Simulation summary

compound  symmetry  case  method  remark  result  measured
ZrVO4F  C2/m  -  DFT-HSE06  -  computed widest gap in the density of states around E_F 4.174 eV; computed HOMO-LUMO gap 4.174 eV  -
Sr2ZnSb2  Ibam  Ge substituting for Sb, 1 in 12  DFT-HSE06  -  computed widest gap in the density of states around E_F 0.259 eV; computed HOMO-LUMO gap 0.000 eV  -
Mg3Zn3S4Se2  Cm  -  r²SCAN0  -  computed widest gap in the density of states around E_F 4.354 eV; computed HOMO-LUMO gap 4.354 eV  -
ordered In0.8Ga0.2P0.4Sb0.6  P1  neutral In monovacancy (VIn) (site 2 of 4), cell size N_atoms = 30  DFT-HSE06  -  computed widest gap in the density of states around E_F 0.516 eV; computed HOMO-LUMO gap 0.000 eV  -
Mg3CdO4  Pmn21  Na substituting for Mg (site 2 of 2), 1 in 12  DFT-HSE06  -  computed widest gap in the density of states around E_F 2.376 eV; computed HOMO-LUMO gap 1.073 eV; net spin magnetic moment per cell 1 Bohr magnetons; largest atomic spin magnetic moment 0.750 Bohr magnetons  -
ordered Cd0.5Hg0.25Zn0.25Te  Pm  In atom occupying a Hg lattice site (InHg), on 1 of 4 sublattice sites  DFT-HSE06  -  computed widest gap in the density of states around E_F 0.996 eV; computed HOMO-LUMO gap 0.000 eV  -
ordered Cd0.8Zn0.2S  I-4  -  mBJ  -  computed widest gap in the density of states around E_F 2.731 eV; computed HOMO-LUMO gap 2.731 eV  -
In6N5As  P31m  neutral As-on-In antisite defect (AsIn) (site 3 of 3), cell size N_atoms = 36  r²SCAN+D4  -  computed widest gap in the density of states around E_F 0.411 eV; computed HOMO-LUMO gap 0.411 eV  -
orthorhombic SiAs2  Pbam  Al substituting for Si (site 1 of 2), 1 in 16  HSE06+D3(BJ)  -  computed widest gap in the density of states around E_F 0.862 eV; computed HOMO-LUMO gap 0.000 eV  -
ferrous sulphate  Pnma  neutral Li interstitial (Li(i)), cell size N_atoms = 48  DFT-HSE06  -  computed widest gap in the density of states around E_F 2.020 eV; computed HOMO-LUMO gap 0.102 eV; net spin magnetic moment per cell 31 Bohr magnetons; largest atomic spin magnetic moment 3.555 Bohr magnetons  -
NaZn7O8  P-4m2  far pair  DFT-HSE06  -  computed widest gap in the density of states around E_F 2.720 eV; computed HOMO-LUMO gap 0.000 eV  -
barium aluminum titanium oxide (BaAl2Ti2O8)  P-3  Si atom occupying an Al lattice site (SiAl), on 1 of 4 sublattice sites  DFT-r2SCAN  -  computed widest gap in the density of states around E_F 4.795 eV; computed HOMO-LUMO gap 0.000 eV  -
calcium tungsten oxide  I4_1/amd  -  EV93  -  computed widest gap in the density of states around E_F 4.805 eV; computed HOMO-LUMO gap 4.805 eV  -
molybdenum(III) iodide  Pmmn  neutral interstitial Mo (Mo(i)), cell size N_atoms = 32  r²SCAN+rVV10  -  computed widest gap in the density of states around E_F 1.095 eV; computed HOMO-LUMO gap 1.095 eV  -
InGa6As4Sb3  P1  -  DFT-HSE06  -  computed widest gap in the density of states around E_F 0.432 eV; computed HOMO-LUMO gap 0.432 eV  -
cesium silver carbide (CsAgC2)  P4_2/mmc  -  DD-r²SCANH  -  computed widest gap in the density of states around E_F 4.892 eV; computed HOMO-LUMO gap 4.892 eV  -
lutetium orthoaluminate  Imma  neutral Lu monovacancy (VLu), cell size N_atoms = 40  DFT-HSE06  -  computed widest gap in the density of states around E_F 4.686 eV; computed HOMO-LUMO gap 0.395 eV; net spin magnetic moment per cell 3 Bohr magnetons; largest atomic spin magnetic moment 0.769 Bohr magnetons  -
ordered Mg0.375Cd0.25Zn0.375O  Cm  neutral Zn monovacancy (VZn) (site 2 of 3), cell size N_atoms = 32  DFT-r2SCAN  -  computed widest gap in the density of states around E_F 1.273 eV; computed HOMO-LUMO gap 0.000 eV  -
ordered GaAs0.75Sb0.25  I-42m  Si atom occupying a Ga lattice site (SiGa), on 1 of 20 sublattice sites  DFT-HSE06  -  computed widest gap in the density of states around E_F 0.879 eV; computed HOMO-LUMO gap 0.000 eV  GaAs0.75Sb0.25 (alloy, F-43m): band gap = 1.08 eV (film, 300 K, photoemission)
scandium nickel chloride (Sc7NiCl12)  R-3  Zr atom occupying a Sc lattice site (ZrSc) (next to 6 Cl), on 1 of 14 sublattice sites  DFT-HSE06  doubtful  computed widest gap in the density of states around E_F 0.445 eV  -
In2Ga5P4As3  Cm  Zn substituting for Ga (site 2 of 5), 1 in 10  DFT-HSE06  -  computed widest gap in the density of states around E_F 1.363 eV; computed HOMO-LUMO gap 0.000 eV  -
BaLaAgS3  P21/m  -  DD-RSH-CAM  -  computed widest gap in the density of states around E_F 2.806 eV; computed HOMO-LUMO gap 2.806 eV  -
SrH4N2  Fddd  -  DD-RSH-CAM  -  computed widest gap in the density of states around E_F 5.678 eV; computed HOMO-LUMO gap 5.678 eV  -
YTiSi2O7  C2  -  GW (G₀W₀@r²SCAN)  doubtful  computed widest gap in the density of states around E_F 3.431 eV  -